First-principles data

Calculations on a lone Ga adatom on Cl/Si(111) with every first-layer Si atom bearing one Cl with r2SCAN+rVV10 (remark: this method missed its lab check on metal adatoms; may depend on the cell and k-mesh) yield an E_ads (vs. isolated atom, negative = bound) of -1.504 eV.

Calculations on gaseous AuMe(PF3) (name: methyl(trifluorophosphine)gold) with binary-encounter-Bethe (BEB) theory on G0W0 levels//ωB97X-D3(BJ) (remark: not checked against measurements) yield a maximum total electron ionization cross section σ_max of 15.6 Å² and an electron energy at the peak of the ionisation cross section of 87 eV.

Calculations on an O atom (neighbours In at 2.11 Å (which has 5 O), In at 2.14 Å (5 O), In at 2.20 Å (5 O); 3.22 Å from the defect) at an O vacancy (charge +2; the missing O was bonded to 3 In; nearest metals In at 2.3 Å, In at 2.5 Å, In at 3.0 Å, In at 3.6 Å and In at 3.7 Å) in amorphous In-Zn oxide (In:Zn = 5:1) with LAK ΔSCF on r2SCAN geometries (remark: not checked against measurements; a learned potential made the glass; includes a lasting rearrangement of the glass; without the cell's charged background, about 0.2 eV higher per unit of positive charge) yield an O 1s core-level shift (CLS) from the mean O binding energy in the pristine film of -0.07 eV.

Calculations on Ar in an interstitial position (Ar_i) in ScAl (Pm-3m) (Ar partial pressure 1 bar, compound phases not considered) with r2SCAN+rVV10 on rescaled r2SCAN geometries (remark: not checked against measurements) yield a log10 of the argon solubility (atoms per host atom) at 100 °C of -106.1, a log10 of the argon solubility (atoms per host atom) at 400 °C of -61.8 and a log10 of the argon solubility (atoms per host atom) at 800 °C of -41.2.

With PBEsol ΔSCF on HSE06 geometries, we obtain for an O atom (bonded to 2 Si at 1.65 to 1.66 Å with an angle of 144°; 3.3 Å from the defect's centre; 2.8 Å into the amorphous SiO2 from the SiO2/HfO2 interface nearest the channel's lower face) at a Si dangling bond (backed by two Ge and one Si) with added S (charge -1; 0.2 Å into the Si0.75Ge0.25 from the Si0.75Ge0.25/SiO2 interface at the channel's lower face) in a stack of HfO2/SiO2 on (001) Si0.75Ge0.25 coherently strained to silicon (remark: atoms' shifts narrowly missed their lab check; one small model of the interface; the alloy is an ordered stand-in) an O 1s core-level shift (CLS) referenced to the mean binding energy within the a-SiO2 on the channel's upper side in the absence of the defect of -0.04 eV, an initial-state term of the O 1s binding-energy shift relative to the average line in the amorphous SiO2 on the channel's top face without the defect of 0.37 eV and a final-state contribution to the O 1s core-level shift, referenced to the mean line in the defect-free amorphous SiO2 on the channel's upper face of -0.41 eV.

Calculations on Cl_O in amorphous Ga-Zn oxide (Ga:Zn = 1:2) (at an O position whose bonds measured 1.86 and 1.88 Å to Ga and 1.96 Å to Zn before the defect was introduced) with HSE06 hybrid DFT (remark: a learned potential made the glass; not checked against measurements; one site in one model; includes a lasting rearrangement of the glass) yield a (−/+) charge transition level below the CBM of -0.39 eV.

Calculations on gaseous ScCp2(SH) (name: bis(cyclopentadienyl)(sulfanyl)scandium) with binary-encounter-Bethe (BEB) theory on G0W0 levels//ωB97X-D3(BJ) (remark: not checked against measurements) yield a maximum total electron ionization cross section σ_max of 32.5 Å² and an electron energy at the peak of the ionisation cross section of 68 eV.

Calculations on the band of the O-H stretch of OH bonded to Zn (one mode per cell) at the reacting site before the step Zn-O-H* + HfCl4 → Zn-O-HfCl3* + HCl (earlier: ZnMe2 binds at O-H and loses Me as CH4, then H2O replaces the grafted group's Me with OH, releasing CH4) on Q³ α-cristobalite SiO2(101) surface (4.9 SiOH nm⁻²) (cell area 1.6 nm²) with DFT (PBEsol) yield a mean bond length ⟨r⟩ of the stretching bonds of 0.971 Å.

Calculations on an unsupported (111) nanosheet comprising 5 cationic layers of orthorhombic Pbcn-HfO2 (Miller indices referred to a 4.9 × 5.7 × 5.2 Å cell, 1 HF adsorbed per 48 Å² surface cell on each side) with one-shot HSE06 on r2SCAN+rVV10 orbitals and geometries (remark: not checked against measurements; it may have no barrier to the lower form; only metastable) yield a surface formation energy (mean of both faces, relative to the crystal and free HF at 0 K) of 0.55 J m-2 and a relative energy ΔE taking the bulk m-phase (P21/c) and isolated HF at 0 K as zero of 230.2 meV per cation.

With ωB97M-V/SMD//B3LYP-D4 with no outer waters, we obtain for La(HSO4)(H2O)7²⁺ (aq) (square antiprismatic, singlet, ligand bound by 1 sulfuryl O, protonated at sulfuryl O; ligand, in any protonation state: sulfate) a La partial atomic charge (IAO) of 1.79 e, an intrinsic atomic orbital charge on the hydrogen sulfate ligand of -0.82 e, a mean IAO charge of the aqua ligands of 0.15 e and a q_IAO(most positive H) of 0.436 e.

Calculations on an Au atom occupying a Mg lattice site (Au_Mg) in B1 magnesia (charge +2, spin 1/2, about D4h symmetry, nucleus: Mg with 6 O at 2.04 to 2.11 Å, 4.29 Å from the atom with the most spin, mean of 2 alike) with HSE06 hybrid DFT (remark: the isotropic part lacks core polarization) yield a smallest-magnitude principal value of the ²⁵Mg hyperfine tensor of -1.99 MHz, a ²⁵Mg HFC principal component A_ii (middle in magnitude) of -1.99 MHz and a largest-magnitude ²⁵Mg A-tensor eigenvalue of -4.04 MHz.

Calculations on the gas-phase oxidative-addition pathway from Pt(CH2CHCH2)2 + CH4 to PtH(CH2CHCH2)2(CH3) with transition-state theory with Eckart tunneling on PBE0-D3(BJ)//ωB97X-D3(BJ) (remark: the same calculation in ωB97M-V missed its lab check on rates; may be far slower at low pressure) yield a log10 rate constant (cm3 molecule-1 s-1, 100 °C, high-P limit) of -37.4, a log10 rate constant (cm3 molecule-1 s-1, 200 °C, high-P limit) of -32.1, a log10 rate constant (cm3 molecule-1 s-1, 300 °C, high-P limit) of -28.6 and a log10 rate constant (cm3 molecule-1 s-1, 400 °C, high-P limit) of -26.2.

With HSE06 hybrid DFT, we obtain for interstitial In atom in the vicinity of the a-HfO2/a-InGaZn4O7 interface (2.7 Å into the amorphous HfO2 from interface 1, bonded to 5 O at charge +3, bonded to 2 Hf + 3 O at charge +1) (remark: one site in one model; one charge is only metastable; not converged with the cell's size; this method missed its lab check) a +3/+1 trap level above the valence band edge of amorphous HfO2 of 3.42 eV, a separation between the amorphous HfO2 conduction-band edge and the +3/+1 trap level, E_C − E_t of 2.14 eV, a +2/+1 trap level above the valence band edge of amorphous InGaZn4O7 of 2.61 eV, a separation between the amorphous InGaZn4O7 conduction-band edge and the +2/+1 trap level, E_C − E_t of -0.13 eV, a +2/+1 trap level above the valence band edge of amorphous HfO2 of 2.39 eV and a separation between the amorphous HfO2 conduction-band edge and the +2/+1 trap level, E_C − E_t of 3.16 eV.

Calculations on Pt_6 cluster on monolayer MoTe2 (unreacted with the surface) with r2SCAN+rVV10 (remark: this method missed its lab check; rests on an intact structure that is metastable against reacting with the surface; the program warned about an electronic state; the flat form isn't level) yield a ΔE(upright or heaped − flat-lying) of -0.59 eV.

Calculations on Ca on Ga's site next to a vacancy of O in beta-Ga2O3 (C2/m) (on the O site with 3 Ga neighbours at a mean 1.91 Å and the Ga site with 6 O neighbours at a mean 2.00 Å, net spin 1 μB at charge 0 and 0 μB at charge -1, in a metastable form at charge -1) with DD-r2SCAN (remark: one charge is never the lowest (negative U)) yield an acceptor ionization energy (−/0) of 4.06 eV and a (−/0) charge transition level below the CBM of 1.48 eV.

With rev-vdW-DF2, we obtain for the band of the Al-N stretch of N bonded to Al and two C (one mode per cell) at the reacting site after the step Hf(NMe2)4 → Hf(NMe2)3* + NMe2* on bare AlN(10-10) (cell area 0.9 nm²) (remark: the product may have lower forms; less sure, as it couples to atoms that were held) an ω_harm of 589 cm⁻¹.

With r2SCAN ΔSCF on r2SCAN+rVV10 geometries, we obtain for a C atom (bonded to H, O and C, and to O of the surface) of intact adsorbed butanal on hydroxylated monoclinic ZrO2 (-111) facet with 4.5 μ-OH groups per nm² (surface coverage 0.75 nm⁻²) (remark: its lab check passed, but had no case like this; a bond of the surface opens) a C 1s core-level binding energy (CLBE, from the surface's pre-adsorption vacuum level, aligned to one measured peak) of 292.32 eV.

Calculations on a Ga atom (neighbours O at 1.86, 1.86 and 1.88 Å; nearest metal Ga at 2.82 Å; 1.63 Å from the defect) with the most spin in its sphere at an O vacancy with one H 2.3 Å away (charge 0; as H on metal; the missing O was bonded to 2 Ga and 1 Zn; the metals nearest to the vacant site are Ga at 1.6 Å, Zn at 2.6 Å, Ga at 2.9 Å, Zn at 3.4 Å and Ga at 3.4 Å) in amorphous In-Ga-Zn oxide (In:Ga:Zn = 2:3:1) with r2SCAN meta-GGA (remark: a learned potential made the glass; this form is never the stable one in HSE06) yield a site-projected s spin magnetisation (PAW sphere) of 0.173 electrons, an atomic p spin population (PAW sphere) of 0.135 electrons and a local d spin magnetization in the PAW sphere of -0.001 electrons.

With r2SCAN+rVV10//rev-vdW-DF2, we obtain for the reaction Ru(hfac)2(CO)2* → Ru(hfac)(CO)2* + hfac* on Ru(0001) precovered with 5.0 H per nm² (1.59 nm² cell, hfac: hexafluoroacetylacetonate) (remark: the same calculation in rev-vdW-DF2 missed its lab check on clean surfaces' barriers; the search may have missed a lower arrangement of the layer; DFT didn't follow the whole path) a forward activation barrier from the adsorbed reactant of 0.87 eV.

With harmonic transition-state theory on rev-vdW-DF2, we obtain for the reaction Ti(N(CH3)2)2Cl2* → Ti(N(CH3)2)Cl2* + N(CH3)2* on Al-terminated γ-TiAl(110) precovered with 7.3 Cl per nm² (1.37 nm² cell) (remark: this method missed its lab check on clean surfaces' barriers; the surface itself rearranges; the layer rearranges into a lower form than its reference; the layer has a lower arrangement that the search missed; counts from the reactant's rearranged layer; the top may be too high, as its layer is in a higher form than the reactant's; the search may have missed a lower arrangement of the layer; may include a further rebuilding of the surface; the layer is metastable; may be too fast, as any rise to the separated fragments isn't counted) a 200 °C forward rate constant, log10(k/s⁻¹) of 0.6, a 300 °C forward rate constant, log10(k/s⁻¹) of 2.1 and a 400 °C forward rate constant, log10(k/s⁻¹) of 3.2.

Calculations on a hydroxyl's H at an O vacancy holding two H (charge +2) in amorphous In-Ga-Zn oxide (In:Ga:Zn = 2:1:3) with r2SCAN meta-GGA (remark: such values missed their lab check, which had only other elements; a learned potential made the glass; some sites include a lasting rearrangement of the glass) yield a mean abs(C_Q) for ²H over 7 sites of 0.215 MHz, a lowest absolute value of C_Q(²H) across 7 sites of 0.120 MHz, a max abs(C_Q) for ²H over 7 sites of 0.300 MHz and a ²H C_Q magnitude std. dev. (1σ, 7 sites) of 0.066 MHz.

With r2SCAN meta-GGA, we obtain for an O atom (bonded to 3 Ga; 3.46 Å from the defect) at an O vacancy holding two H (charge +2; as one H on metal and a hydroxyl; the missing O was bonded to 2 Ga and 1 Zn; nearest metals Ga at 1.8 Å, Ga at 1.9 Å, Zn at 2.6 Å, Ga at 2.9 Å and Ga at 3.7 Å) in amorphous In-Ga-Zn-O (In:Ga:Zn = 1:4:1) (remark: not checked against measurements; a learned potential made the glass; without the cell's charged background, about 0.2 eV higher per unit of positive charge; with the core hole its sign may differ) an initial-state oxygen 1s core-electron binding energy minus its mean value in the film without defects of 0.59 eV and an initial-state oxygen 1s core-electron binding energy minus that of the same atom without the defect of 0.03 eV.

With PBEsol on rescaled r2SCAN geometries, we obtain for a freestanding 2.29-nm-thick (100)-oriented thin film of zirconium mononitride (ZrN) (Fm-3m) (10-atomic-layer film with current flowing along [001] at 300 K) (remark: not checked against measurements) a ballistic conductance per unit width for a Fermi level shift of -0.2 eV of 27.1 G₀/nm, a ballistic conductance per unit width for a Fermi level shift of -0.1 eV of 27.8 G₀/nm, a ballistic conductance per unit width for a Fermi level shift of +0.1 eV of 29.6 G₀/nm and a ballistic conductance per unit width for a Fermi level shift of +0.2 eV of 29.6 G₀/nm.

Calculations on the reaction Co(acac)3* → Co(acac)2* + acac* on Si-terminated CoSi2(111) precovered with 16.1 Si per nm² (1.49 nm² cell, acac: acetylacetonate) with harmonic transition-state theory on rev-vdW-DF2 (remark: this method missed its lab check on clean surfaces' barriers; the barrier may be far too high, as the path may not begin at the reactant's lowest pose; DFT didn't follow the whole path; may be too fast, as any rise to the separated fragments isn't counted) yield a 200 °C forward rate constant, log10(k/s⁻¹) of -3.2, a 300 °C forward rate constant, log10(k/s⁻¹) of 0.2, a 400 °C forward rate constant, log10(k/s⁻¹) of 2.5 and a log10 γ at 300 °C, γ = reaction probability per gas-surface collision of -7.4.